| Compound | Space group | Functional | Calculated Eg [eV] |
|---|---|---|---|
| orthorhombic Ta-Ru-Al-Co compound TaRuAlCo | Pmmm | r²SCAN | 0.0 |